Calculated properties

PET-MAD-S 1.6 (machine-learned potential) run on Zr5Al2C3 (R-3m), under biaxial strain of +1% in the (0001) plane finished: energy relative to the unstrained cell = 3.190 meV/atom, mean in-plane stress, positive in tension = 2.900 GPa
PET-OMat-S (machine-learned potential) run on MnCuTe2 (P-3m1), sheared by +3% between the [11-20] and [0001] axes finished: energy relative to the unstrained cell = 0.741 meV/atom, shear stress = 0.363 GPa
rigid-ion Morse (force field) run on SrCaTiO4 (I4mm), -3% biaxial strain in the (001) plane finished: energy relative to the unstrained cell = 17.34 meV/atom, mean in-plane stress, positive in tension = -7.519 GPa
r2SCAN run on ordered AgGaSe0.5S1.5 (P1), under biaxial strain of +2.4% in the (001) plane finished: energy relative to the unstrained cell = 6.540 meV/atom, mean in-plane stress, positive in tension = 1.978 GPa
SevenNet-l3i5 (machine-learned potential) run on Ti3NbN4 (P4/mmm), uniaxial strain ∥ [110]: +1.2% finished: energy relative to the unstrained cell = 1.803 meV/atom, uniaxial stress, positive in tension = 4.707 GPa
PET-OMat-S (machine-learned potential) run on MnZnO3 (R32), +3% biaxial (0001) strain at constant perpendicular cell length finished: energy relative to the unstrained cell = 22.16 meV/atom, mean in-plane stress, positive in tension = 10.79 GPa
GFN1-xTB (tight binding) run on ordered GaP0.875Sb0.125 (Cm), uniaxial strain ∥ [010]: +4.5% finished: energy relative to the unstrained cell = 12.80 meV/atom, uniaxial stress, positive in tension = 3.801 GPa
SevenNet-l3i5 (machine-learned potential) run on perovskite-type YRh3B (Pm-3m), under biaxial strain of +4.5% in the (110) plane finished: energy relative to the unstrained cell = 40.50 meV/atom, mean in-plane stress, positive in tension = 9.691 GPa
rigid-ion Morse (force field) run on chromium sesquioxide (R-3c), under biaxial strain of -2% in the (0001) plane finished: energy relative to the unstrained cell = 10.26 meV/atom, mean in-plane stress, positive in tension = -8.517 GPa
rigid-ion Morse (force field) run on LiNbO3-type magnesium metasilicate, uniaxial strain ∥ [1-100]: -1.6% finished: energy relative to the unstrained cell = 2.081 meV/atom, uniaxial stress, positive in tension = -4.772 GPa
SevenNet-l3i5 (machine-learned potential) run on Fe3Ni3AlSb (Amm2), under biaxial strain of +1.5% in the (001) plane finished: energy relative to the unstrained cell = 3.258 meV/atom, mean in-plane stress, positive in tension = 2.730 GPa
rigid-ion Morse (force field) run on Mg2ZnO3 (P-3m1), under biaxial strain of +1% in the (0001) plane finished: energy relative to the unstrained cell = 1.804 meV/atom, mean in-plane stress, positive in tension = 2.533 GPa